PBEsol run on rutile GeO₂, oxygen-site nitrogen, net charge -1 e finished: shortest N–Ge distance around N (×3) = 1.84 Å, stretching force constant between nitrogen and each of its 3 nearest germanium atoms = 15.7 eV/Å², distance between N and its nearest O neighbour = 2.48 Å, radial force constant of the shortest N–O pair = 6.6 eV/Å²